{"formula": "Ar + W system (two neutral atoms in free space)", "case": "best candidate found for the electronic ground state", "xc": "scalar-relativistic r2SCAN", "energy difference ΔE between the second-lowest and lowest electronic configurations found at a separation of 1.8 Å [eV]": 0.75, "energy difference ΔE between the second-lowest and lowest electronic configurations found at a separation of 2 Å [eV]": 0.16, "energy difference ΔE between the second-lowest and lowest electronic configurations found at a separation of 2.2 Å [eV]": 0.29, "energy difference ΔE between the second-lowest and lowest electronic configurations found at a separation of 2.4 Å [eV]": 0.59, "energy difference ΔE between the second-lowest and lowest electronic configurations found at a separation of 2.6 Å [eV]": 0.73, "energy difference ΔE between the second-lowest and lowest electronic configurations found at a separation of 2.8 Å [eV]": 0.77}
{"formula": "reaction cyclo[C(CH2CH3)(SiCl)CHCHCHCH]* → cyclo[C(CH2CH3)(Si)CHCHCHCH]* + Cl* on Ni/Si-terminated NiSi(010) (axes b < a < c)", "xc": "rev-vdW-DF2", "remark": "this method missed its lab check", "barrier height from the adsorbed reactant to the transition state [eV]": 0.29}
{"formula": "aluminium nitride", "case": "Co at an interstitial site", "xc": "r2SCAN", "remark": "this charge state isn't settled", "net atomic charge of Co from Bader analysis, defect charge state +2 [e]": 0.79}
{"formula": "indium monophosphide", "case": "substitutional K impurity at the In site, best-case growth conditions for incorporation, μ_K = -0.86 eV and μ_In = -0.34 eV with the elemental standard states as zero", "xc": "r2SCAN+rVV10 with HSE06 band edges", "remark": "not converged with the cell's size; not checked against measurements", "ΔEf(q = 0) with the Fermi energy at the VBM [eV]": 3.48}
{"formula": "the gas-phase dissociation Al(MeCp)Me2⁻ (rearranged) → Al(MeCp)Me + CH3⁻", "xc": "ωB97M-V//ωB97X-D3(BJ)", "remark": "not checked against measurements; the ion is at best metastable", "E_diss at 0 K [eV]": 3.16}
{"formula": "CH₃NCH₂ on the N/Ti-terminated (100) surface of TiN", "xc": "r2SCAN+rVV10//rev-vdW-DF2", "remark": "the same calculation in rev-vdW-DF2 missed its lab check", "Ead (negative = bound) [eV]": -1.16, "formation energy (gas-phase references: CH₄, NH₃, H₂) [eV]": 2.33}
{"formula": "periodic bulk crystal of CuCl₂", "sg": "C2/m", "case": "etch reaction CuCl2(s) + 2 N2H4(g) → CuCl2(N2H4)2(g)", "xc": "HSE06-D3(BJ)//r2SCAN+rVV10", "remark": "only r2SCAN+rVV10 has a lab check's verdict", "overall reaction energy, normalised to the number of atoms removed [eV]": -0.45}
{"formula": "melt-quenched amorphous InGaZnO₄ (quench rate 3 K/ps)", "case": "O atom (bonded to 1 In, 1 Ga and 1 Zn; 3.40 Å from the defect) at an O vacancy (charge 0; the missing O was bonded to 1 Ga and 2 Zn; nearest metals Ga at 1.4 Å, Zn at 1.8 Å, Zn at 1.9 Å, Ga at 2.9 Å and Ga at 3.0 Å)", "xc": "r2SCAN", "remark": "such values missed their lab check; a learned potential made the glass", "¹⁷O NMR quadrupolar coupling parameter C_Q [MHz]": -4.74, "asymmetry parameter of the nuclear quadrupole interaction": 0.74}
{"formula": "copper", "sg": "Fm3̄m", "case": "Cu-site La at the (111) ESF", "xc": "r2SCAN", "Bader charge of La at the site nearest the fault plane [e]": 1.09, "dNN(La), site closest to fault plane [angstrom]": 2.684, "Bader charge on La in the bulk-like region far from the fault [e]": 1.10, "nearest-neighbor distance of La far from the fault [angstrom]": 2.685, "ΔV_rel at a site remote from the fault plane [Å^3]": 22.4}
{"formula": "bcc Mo(110) / about 7 Å of melt-quenched MoO2 / fcc Cu(111) junction", "case": "the lowest in energy of 3 small samples, listed from the bottom up, matched at 11:14 surface cells, strained by up to 1.7%, each crystal's close-packed rows turned from the last one's by 4°", "xc": "PBEsol", "remark": "the same calculation in r2SCAN missed its lab check; a learned potential made the glass; the film has reacted with the leads", "minimum rigid work of separation over all cuts [J/m^2]": 1.67, "relaxed work of separation at the weakest unrelaxed cut [J/m^2]": 1.39, "W_sep (rigid), lower Mo to MoO₂ [J/m^2]": 9.55, "W_sep (rigid), MoO₂ to upper Cu [J/m^2]": 1.67}
{"formula": "Al substituting for Ir at the asymmetric 52.2° grain boundary (3 -4 0)/(2 -11 10) (Σ75) in CsCl-type IrAl", "case": "lowest arrangement found, 5.95 antisite atoms per nm²", "xc": "PBEsol + Landauer transport", "remark": "the same calculation in r2SCAN missed its lab check on pure metals' clean boundaries; includes any change in the boundary's own structure; a lower structure may exist; may not be converged", "solute-induced increase in specific grain boundary resistance [fΩ m²]": 4.73}
{"formula": "gaseous ZrCpH3", "case": "name: (cyclopentadienyl)trihydridozirconium", "xc": "binary-encounter-Bethe (BEB) theory on Hartree-Fock orbitals with an ωB97M-V threshold", "remark": "not checked against measurements; Hartree-Fock's electronic state may differ from DFT's", "maximum total electron-impact ionization cross section [Å²]": 16.1, "electron energy at the ionization cross section maximum [eV]": 70}
{"formula": "CaCd2", "sg": "Imma", "case": "r2SCAN structure, axes a < b < c", "xc": "LAK + Boltzmann transport with a constant mean free path", "remark": "the same calculation in r2SCAN missed its lab check", "apparent carrier concentration from the magnitude of the mean Hall coefficient at 295 K [×10²² cm⁻³]": 50.0, "Hall-effect mobility at 295 K per nm of carrier mean free path [cm² V⁻¹ s⁻¹]": 0.0844}
{"formula": "reaction AlH2(CH3CH(CH3)O)* → AlH2* + CH3CH(CH3)O* on Al-terminated γ-TiAl(110)", "xc": "rev-vdW-DF2", "remark": "this method puts whole depositions too far uphill", "reaction energy for separately adsorbed reactants and products [eV]": 0.31}
{"formula": "MeNH2 adsorbed on amorphous SiO2 with 4.1 OH per nm²", "case": "molecular adsorption, coverage 0.69 nm⁻²", "xc": "CCSD(T)-corrected RPA+rSE//r2SCAN+rVV10", "remark": "this method missed its lab check; one small patch, and a learned potential made the glass; the surface is metastable, as it has a lower form", "energy of adsorption, negative when adsorption is favorable [eV]": -0.89}
{"formula": "(110)-oriented TiO₂/ZrO₂ superlattice in the rutile structure", "case": "1 and 1 cation planes in turn, stress-free, space group Pc, the ideal rutile cell's axes a ≤ b", "xc": "PBEsol", "remark": "not checked against measurements; undoped rutile TiO2 comes out much too soft", "average polar shift of Ti in the a direction [angstrom]": 0.134, "mean polar off-centring of titanium along the b axis [angstrom]": 0.134, "mean polar off-centring of titanium along the c axis [angstrom]": 0.072}
{"formula": "β-Si₃N₄(0001) with 6.0 surface NH₂ and 6.0 surface NH species per square nanometre", "case": "reaction N-SiH2(NEt2)* + H → N-SiH2(NEtCHMe)* + H2 (hydrogen abstraction by a radical; following N-H* + SiH2(NEt2)2 → N-SiH2(NEt2)* + HNEt2; the grafted Si is bonded to one NH of the surface), 1.50 nm² supercell", "xc": "ωB97M-V//r2SCAN+rVV10", "remark": "not checked against measurements; no saddle was found", "ΔE‡_overall, largest rise from any state to a subsequent one, desorption step included [eV]": 0.20}
{"formula": "CH₃NH₂(ads) on Ir(111)", "xc": "r2SCAN+rVV10//rev-vdW-DF2", "remark": "the same calculation in rev-vdW-DF2 missed its lab check", "Ead (negative = bound) [eV]": -1.73, "formation energy (gas-phase references: CH₄, NH₃, H₂) [eV]": -0.59}
{"formula": "polar orthorhombic (Pca21) HfO₂ with Al on 6.25% of the cation sites and compensating vacancies on 1.56% of the O sites", "case": "(111) film biaxially strained by +1%, one Hf₃₀Al₂O₆₃ SQS, P reversal in 32 f.u., lowest path found, path unconstrained", "xc": "r2SCAN", "remark": "not checked against measurements", "ferroelectric switching energy barrier [meV per formula unit]": 42.4}
{"formula": "amorphous 5:1:6 indium-gallium-zinc oxide", "case": "O atom (neighbours Zn at 1.96 Å (which has 4 O), In at 2.02 Å (4 O), In at 2.12 Å (5 O)), defect-free, melt-quenched sample 3, broadened by 1 eV, energy scale aligned to the experimental peak of ZnO", "xc": "LAK with a full core hole on r2SCAN geometries", "remark": "such values missed their lab check; a learned potential made the glass", "O K-edge absorption threshold (taken at a cross-section of 0.25 Mb) [eV]": 530.94, "absorption-weighted mean photon energy ⟨E⟩ at the O K edge from 528 to 548 eV [eV]": 538.59, "O K-edge XAS peak position (1st of 3 peaks) [eV]": 532.6, "O K-edge absorption peak energy (2nd of 3 peaks) [eV]": 538.6, "energy position of peak 3 of 3 in the O K-edge absorption spectrum [eV]": 540.7}
{"formula": "maldonite (Au₂Bi)", "case": "r2SCAN-relaxed structure", "xc": "LAK + Boltzmann transport with a constant mean free path", "remark": "not checked against measurements", "transverse orbital magnetoresistance Δρ/ρ at Bλ = 100 T nm (averaged over three axes) [%]": 2.5, "transverse orbital magnetoresistance Δρ/ρ at Bλ = 1000 T nm (averaged over three axes) [%]": 72, "longitudinal orbital magnetoresistance Δρ/ρ at Bℓ = 100 T nm, averaged over three axes [%]": 1.1, "longitudinal orbital magnetoresistance Δρ/ρ at Bℓ = 1000 T nm, averaged over three axes [%]": 11}
{"formula": "cubic Y2O3", "sg": "Ia-3", "case": "Ti on Y's site, on the 8a site with 6 O neighbours at a mean 2.28 Å", "xc": "r2SCAN with HSE06 band edges", "remark": "the carriers may be the host's own; a charge may not be stable; a further charge may be stable; this method missed its lab check", "minimum stable charge state [e]": -1}
{"formula": "gallium mononitride", "case": "complex of H at an interstitial site and a N monovacancy, net magnetization 1 μB (q = +1), 0 μB (q = 0)", "xc": "HSE06", "remark": "one charge is never the lowest (negative U); such energies were too low in their lab check", "Eem for electron capture at q = +1 (vertical, if radiative) [eV]": 0.07, "vertical photoionisation energy for electron release from charge state 0 [eV]": 2.20, "vertical emission energy for recombination of a valence band hole with the defect in charge state 0 [eV]": 1.01, "vertical valence-band-to-defect transition energy, initial charge +1 [eV]": 3.15}
{"formula": "rutile TiO2 with 1 Ga for Ti and 1 interstitial H in 16 formula units", "case": "lowest arrangement found, stress-free, space group P1, the ideal rutile cell's axes a ≤ b, single domain at 0 K and fixed strain", "xc": "r2SCAN+rVV10 with PBEsol's Born charges and ε∞", "remark": "this method missed its lab check; the rutile cell can't hold a distortion that may lower it; functionals disagree over twofold along one direction; the cell is polar, so this may be a frozen ferroelectric's response; undoped rutile TiO2 comes out much too soft", "smallest principal static dielectric constant εs,min": 132, "second-largest eigenvalue of the total (electronic + ionic) dielectric tensor": 160, "static dielectric constant εs (largest principal component)": 284}
{"formula": "dissociative electron ionisation of an isolated SnH(SiH₃) molecule giving neutral Sn(SiH₃), H⁺ and 2 outgoing electrons", "xc": "CCSD(T)//ωB97X-D3(BJ)", "remark": "not checked against measurements", "thermochemical threshold at 0 K [eV]": 16.16}
{"formula": "unrelaxed (coherent) Si₀.₅Ge₀.₅(001)-(2×1) layer with the in-plane lattice of Si, −2.0% strain, H-terminated surface", "case": "reaction H* + H* → H2(g) (recombinative desorption) at the two atoms of one dimer (Ge-H and Ge-H), 2.36 nm² supercell", "xc": "HSE06-D3(BJ)//r2SCAN+rVV10", "remark": "not checked against measurements; one random arrangement of the alloy; other bonds change too; the surface rearranged as it relaxed", "reaction energy to the separated products [eV]": 1.42, "surface reaction energy excluding product desorption [eV]": 1.35, "product desorption energy [eV]": 0.08}
{"formula": "C-type dysprosium sesquioxide", "case": "Cu at an interstitial site", "xc": "r2SCAN with HSE06 band edges", "remark": "a lower state may be missing; less sure for a partly filled d or f shell; the carriers may be the host's own; the host's gap may be too narrow", "ε(+3/+2) − Ev [eV]": 0.68, "Ec − ε(+3/+2) [eV]": 4.77, "ε(+2/+1) − Ev [eV]": 1.35, "Ec − ε(+2/+1) [eV]": 4.10}
{"formula": "CoCl₂(101̄4) facet", "case": "reaction CoBr* + Cl* + HBr(g) → CoBr2* + HCl(g) at a top Co atom (originally bonded to 5 Cl), 1.49 nm² supercell", "xc": "r2SCAN+rVV10", "remark": "not checked against measurements", "reaction energy of ligand uptake [eV]": -0.12}
{"formula": "amorphous 10:1:1 indium-gallium-zinc oxide", "case": "In atom (bonded to 5 O; 2.50 Å from the defect) at an O vacancy (charge 0; the missing O was bonded to 3 In; nearest metals In at 1.3 Å, In at 1.9 Å, In at 2.5 Å, In at 3.6 Å and In at 3.6 Å)", "xc": "r2SCAN", "remark": "not checked against measurements; a learned potential made the glass; includes a lasting rearrangement of the glass; with the core hole its sign may differ", "In 1s binding energy shift without final-state effects, relative to the In average in the defect-free film [eV]": 0.00, "In 1s BE shift (initial state only, same atom, defective minus pristine) [eV]": 0.50}
{"formula": "the reaction Al(CH3)3* + TaF5* → Al(CH3)3F* + TaF4* on Al-terminated Al3Ta(110)", "xc": "RPBE//rev-vdW-DF2", "remark": "further bonds break past the saddle", "activation energy Ea (reference: reactants adsorbed separately) [eV]": 1.63}
{"formula": "rock-salt scandium monoselenide", "case": "r2SCAN-relaxed structure", "xc": "r2SCAN + Boltzmann transport with a constant mean free path", "remark": "not checked against measurements; the lattice has imaginary phonons at 295 K in one or more functionals", "transverse orbital magnetoresistance Δρ/ρ at Bλ = 100 T nm (averaged over three axes) [%]": 0.72, "transverse orbital magnetoresistance Δρ/ρ at Bλ = 1000 T nm (averaged over three axes) [%]": 12, "longitudinal orbital magnetoresistance Δρ/ρ at Bℓ = 100 T nm, averaged over three axes [%]": 0.48, "longitudinal orbital magnetoresistance Δρ/ρ at Bℓ = 1000 T nm, averaged over three axes [%]": 3.6}
{"formula": "HfO2", "sg": "Pca21", "case": "vacancy of Hf, net spin 0 μB at charge -2 and 1 μB at charge -3, in a metastable form at charge -3", "xc": "DD-r2SCAN", "remark": "one charge is never the lowest (negative U)", "ε(-2/-3) − Ev [eV]": 2.31, "Ec − ε(-2/-3) [eV]": 4.56}